Compound  Case  Method  Height of Cl relative to the top atomic plane of the clean surface [Å]  Shortest Cl–Ti distance [Å]  Shortest Cl–N distance [Å]  Bader charge on Cl [e]
subsurface interstitial Cl under the TiN(100) surface  1.4 Cl atoms/nm², most stable site 2.15 to 4.3 Å deep  rev-vdW-DF2  -2.99  2.19  2.27  -0.59